{"formula": "Co16 Lu15 Ni17", "sg": "F-43m", "case": "neutral Ni vacancy (VNi), Ni-rich", "xc": "r2SCAN", "defect formation enthalpy ΔHf [eV]": -0.07}
{"formula": "CuGe2BP4", "sg": "I-4", "case": "interstitial H", "xc": "r2SCAN+rVV10, against HSE06's band edges", "donor transition level below the conduction band minimum [eV]": 0.26, "acceptor energy level EA measured from the top of the valence band [eV]": 0.51, "min(ET − EV, EC − ET) for the deepest defect level [eV]": 0.26, "defect formation energy of interstitial hydrogen in the +1 charge state for EF at the top of the valence band [eV]": 1.56}
{"formula": "Mo2SiC", "sg": "P63/mmc", "xc": "r2SCAN", "modulus of elasticity in shear [GPa]": 94, "E [GPa]": 248}
{"formula": "F8 Ni1 Ti1", "sg": "Imm2", "xc": "HSE06", "calculated Eg [eV]": 3.38}
{"formula": "P2 S2 Sc2 Tl1 Zr1", "sg": "R-3m", "xc": "r2SCAN", "modulus of elasticity in shear [GPa]": 48, "E [GPa]": 119}
{"formula": "Ca2 Mg6 N6 Zn1", "sg": "P6_3/mmc", "xc": "r2SCAN", "E_f [eV/atom]": -0.87}
{"formula": "Bi2 Te3", "sg": "P-3m1", "xc": "r2SCAN+D4", "net magnetization [μ_B/atom]": 0.00}
{"formula": "Ge1 P3 Rb1 Si1 Sn1", "sg": "Pnma", "xc": "r2SCAN+rVV10", "modulus of elasticity in shear [GPa]": 16, "E [GPa]": 38}
{"formula": "Cd1 Ge1 N2", "sg": "I-42d", "xc": "r2SCAN", "r2SCAN high-frequency relative permittivity": 6.28}
{"formula": "As1 O5 V1 (001) surface", "sg": "P4/n", "xc": "r2SCAN+rVV10", "ionization potential (semilocal DFT) [eV]": 8.44, "CBM depth below vacuum (semi-local functional) [eV]": 5.95}
{"formula": "Ni13 Pd2 Ta5", "sg": "Pmmn", "xc": "r2SCAN", "calculated density [g cm⁻³]": 12.53, "energy above the lowest-energy combination of other phases [meV per atom]": 29, "E_coh [eV/atom]": 5.75, "DOS(EF) [per eV per atom]": 0.56}
{"formula": "Cs3 In1 O3", "sg": "P-1", "xc": "HSE06", "calculated Eg [eV]": 3.54}